Within DFT (r2SCAN), Al incorporated on the Si sublattice (AlSi) in orthorhombic ScNbSi (#69) (25% Al doping) is found to have a lattice parameter a of 5.207 Å, a lattice parameter b of 8.903 Å, a c lattice constant of 9.323 Å, a mean distance between the dopant and its 10 nearest neighbours of 2.758 Å and a per-atom volume change ΔV/V0 of 2.109 %.
Within PBEsol0, a neutral Ge-on-Si antisite (site 2 of 6) in Si6Ge5Sn (P3m1) (36-atom cell) is found to have a computed largest Eg near the Fermi energy of 1.382 eV and a computed E_LUMO − E_HOMO of 1.382 eV.